amorphous SiO2 surface bearing 4.1 OH groups per nm², reaction [C4H7O2]* + HfCp(NMe2)3 → NMe2* + [C4H7O2]Hf(C5H5)(NMe2)2 (HfCp(NMe2)3 = (cyclopentadienyl)tris(dimethylamido)hafnium) at a full inhibitor layer of butanoic acid (bound by nPrCOOH + OH* → C4H7O2* + H2O; 3.4 per nm²), less one molecule per cell,, 1.45 nm² slab cell, gas phase at 10 Pa; transition-state theory on ωB97M-V//r2SCAN+rVV10 (remark: not checked against measurements; a higher saddle may lie on the way; an unconfirmed saddle; one patch of a glass that a learned potential made; the slab has a lower form; with estimated vibrations); log10 of the first-order rate constant for reaction of the adsorbed species, in s⁻¹, at 250 °C: -5.9
bare Ru(0001), reaction [C4H9S]* + Hf(OiPr)4 → OiPr* + [C4H9S]Hf(OiPr)3 (Hf(OiPr)4 = tetraisopropoxohafnium) at a full inhibitor layer of butanethiol (bound by BuSH → C4H9S* + ½ H2; 5.7 per nm²), less one molecule per cell,, 1.57 nm² cell, gas at 10 Pa; transition-state theory on rev-vdW-DF2//r2SCAN+rVV10 (remark: not checked against measurements; a structure isn't fully relaxed; from a constrained structure, not a true saddle; with estimated vibrations); log10 of the first-order rate constant for reaction of the adsorbed species, in s⁻¹, at 250 °C: -39.7
amorphous Si3N4 with 4.3 NH2 and 4.3 NH per nm², reaction Mo(CO)6 → Mo(CO)5* + CO at a full inhibitor layer of pivalic acid (bound by tBuCOOH + NH2* → C5H9O2* + NH3; 3.4 per nm²), 1.16 nm² cell, gas at 10 Pa; transition-state theory on ωB97M-V//r2SCAN+rVV10 (remark: not checked against measurements; from a constrained structure, not a true saddle; its edge-sharing tetrahedra may be unusually reactive; one patch of a glass that a learned potential made; the slab has a lower form; with estimated vibrations); log10 of the first-order rate constant for reaction of the adsorbed species, in s⁻¹, at 250 °C: -45.5
bare W(110), reaction [C7H5O]* + Hf(NMe2)4 → NMe2* + [C7H5O]Hf(NMe2)3* (Hf(NMe2)4 = tetrakis(dimethylamido)hafnium) at a full inhibitor layer of benzaldehyde (bound by benzaldehyde → C7H5O* + ½ H2; 2.0 per nm²), 1.48 nm² cell, gas at 10 Pa; transition-state theory on optB88-vdW//r2SCAN+rVV10 (remark: not checked against measurements; an unconfirmed saddle; with estimated vibrations); log10 of the first-order rate constant for reaction of the adsorbed species, in s⁻¹, at 250 °C: 3.9